Calculated properties

crystal & space group & system & theory & remark & isotropic ²⁷Al hyperfine coupling a [MHz] & axial ²⁷Al hyperfine coupling b (A∥ = a + 2b) [MHz] \\
\hline
wurtzite AlN & P63mc & Si on Al's site next to a vacancy of Al, charge +1, spin 3/2, about C1 symmetry, nucleus: Al with 4 N at 1.86 to 1.92 Å, 4.6 Å from the atom with the most spin & PBEsol on HSE06 geometries & the ground state is unsure; the isotropic part lacks core polarization & -7.77 & 0.31 \\
α-aluminum oxide & - & Zn$_{\mathrm{Al}}$-Cu$_{\mathrm{i}}$ complex, charge +1, spin 1/2, about C1 symmetry, nucleus: Al with 6 O at 1.83 to 1.97 Å and 1 Cu at 2.28 Å, 2.28 Å from the atom with the most spin & PBEsol on HSE06 geometries & the isotropic part lacks core polarization & -5.06 & 0.77 \\